{"compound": "thortveitite-type Sc2Ge2O7", "space_group": "C2/m", "system": "Pd substituting for Ge, 1 in 6", "method": "DFT-PBEsol", "remark": "doubtful", "calculated widest gap in the density of states around E_F [eV]": 1.512}
{"compound": "La2Se3", "space_group": "R-3c", "method": "DD-RSH-CAM", "calculated widest gap in the density of states around E_F [eV]": 3.395, "calculated HOMO-LUMO gap [eV]": 3.395, "experimental value": "La2Se3 (I-43d): band gap = 2.3 eV"}